DFT results

rhombohedral AlFeMnMoV (#160), Ga replacing Al, 1 in 7 / MACE-MPA-0 (machine-learned potential) / substitutional energy 0.31 eV
hexagonal Mg₂Pd₃Sn₃ (#193) / r2SCAN / length of lattice vector a 7.938 angstrom / unit-cell parameter c 5.758 angstrom
rhombohedral Fe₃Ir (#166) / HSE06 (remark: doubtful: it includes the strain energy of another functional's geometry) / formation energy per atom -0.19 eV atom⁻¹
cubic CrFe₄Rh (#216) / r2SCAN / length of lattice vector a 6.785 angstrom / density ρ 8.044 g/cm3 / average nearest-neighbor distance 2.528 angstrom / mean bond length at the Cr site for 16-fold coordination 2.843 angstrom
trigonal Mo₃Se₃Te₅V (#156), neutral vacancy on the Se sublattice (site 1 of 3), 36-atom cell / rVV10 / N(E) within ~0.4 eV of EF 0.214 states/eV per atom / near-EF spin polarization 28.38 % / cell spin magnetic moment 4.634 μB / maximum local spin moment 1.534 μB
cubic AuInNiRh (#216), neutral vacancy on the Ni sublattice, 32-atom cell / PBEsol / N(E) within ~0.4 eV of EF 0.649 states/eV per atom
MgTiTa (P4/nmm) / r2SCAN / N(E) within ~0.4 eV of EF 0.905 states/eV per atom
orthorhombic Mg₂O₃Zn (#40) / B1WC / calculated maximum bandgap in the neighbourhood of the Fermi energy 3.507 eV / calculated ε(lowest unoccupied) − ε(highest occupied) 3.507 eV
tetragonal Ag₂CaGa₂(100) slab (#129), 8.6 Å film / PBEsol / average nearest-neighbor distance 2.687 angstrom / vertical distance between the film's topmost and bottommost nuclei 6.801 angstrom / minimum atomic pair distance r_min 2.487 angstrom
rhombohedral PSb (#160), isolated sheet, 3 layers / rVV10 (remark: doubtful) / workfunction 3.97 eV
monoclinic HfSe₃TeTi (#6), isolated sheet, 1 layer / r2SCAN+D3(BJ) / formation energy per atom -1.19 eV atom⁻¹
NbO (Pm-3m), Si substituting for Nb, 1 in 12 / PBEsol (remark: doubtful) / substitutional energy 2.42 eV
4H-Ge, Mo substitutional (site 2 of 2), 1 in 32 / TM / cell spin magnetic moment 2.004 μB / maximum local spin moment 1.560 μB
triclinic Ge₂Si₄Ta₂Ti (#1) / r2SCAN / mean atomic volume 14.8 Å³/atom
Ru2PtGa4 (I4/mmm), Ni substituting for Pt, 1 in 4 / r2SCAN+rVV10 / N(E) within ~0.4 eV of EF 0.353 states/eV per atom
cubic Ba₂MnO₆U (#225), neutral U on the Mn site, 40-atom cell / LDA+U / cell spin magnetic moment 19 μB / maximum local spin moment 4.512 μB
hexagonal PPtY(11-20) slab (#187), 6.1 Å film / LDA / N(E) within ~0.2 eV of EF 0.389 states/eV per atom
Ba2Cd (I4/mmm), Al substituting for Cd, 1 in 9 / rev-vdW-DF2 / N(E) within ~0.4 eV of EF 0.958 states/eV per atom
cubic ordered Ta₀.₅Nb₀.₅W (#225) / PBEsol / formation energy per atom -0.07 eV atom⁻¹
hexagonal AsFeMn(10-10) slab (#189), 21.4 Å film / r2SCAN / average nearest-neighbor distance 2.422 angstrom / vertical distance between the film's topmost and bottommost nuclei 20.71 angstrom / minimum atomic pair distance r_min 2.329 angstrom
hexagonal BiK₂Rb (#187) / PET-MAD-S 1.6 (machine-learned potential) / bulk modulus B 11 GPa
CaCuBi, (110) film, about 9 Å thick, with Mg for the outermost Ca / HSE06 / valence band maximum below the vacuum level 4.15 eV
tetragonal Ga₂NTi₆ (#123), neutral B at an interstitial site, 36-atom cell, from the pure elements / PET-MAD-S 1.6 (machine-learned potential) (remark: doubtful: the cell's symmetry or starting geometry may have kept it from a lower structure) / formation energy E_f 0.67 eV
trigonal Na₃P₂SbSr₃ (#157), C replacing P, 1 in 6 / HSE06 (remark: doubtful) / calculated maximum bandgap in the neighbourhood of the Fermi energy 0.836 eV
TiCu3 (Pm-3m) / EAM (force field) / mean atomic volume 13.2 Å³/atom
TaV2Mn3 (P4/mmm), neutral B interstitial, 24-atom cell / r2SCAN+rVV10 / N(E) within ~0.4 eV of EF 0.457 states/eV per atom
orthorhombic CGeSi₂ (#35) / GFN1-xTB (tight binding) / N(E) within ~0.4 eV of EF 0.056 states/eV per atom
Sr2FeNiO6 (Fm-3m), Cu substituting for Fe, 1 in 4 / PBEsol+DMFT / maximum long-time d-shell magnetic moment in the paramagnetic phase 3.179 μB / largest unscreened (instantaneous) d-shell local moment 3.405 μB
monoclinic CdPSSe₂ (#12), isolated sheet, 1 layer / HSE06+D3 / calculated minimum direct band gap 3.001 eV / reciprocal of the direction-averaged inverse hole effective mass 0.547 m₀
InSbO2 (R-3m) / TM (remark: doubtful) / N(E) within ~0.4 eV of EF 0.169 states/eV per atom
orthorhombic Hf₂MgO₅(001) slab (#63), 5.2 Å film / r2SCAN / average nearest-neighbor distance 1.923 angstrom / vertical distance between the film's topmost and bottommost nuclei 4.309 angstrom / minimum atomic pair distance r_min 1.833 angstrom
trigonal Pt₇Zn₂ (#162) / PBEsol / N(E) within ~0.4 eV of EF 0.711 states/eV per atom / G_Hill 79.45 GPa / polycrystalline Young's modulus (Hill) 215.7 GPa / second-order elastic constant C11 387.4 GPa / second-order elastic constant C12 184.9 GPa / second-order elastic constant C13 186.1 GPa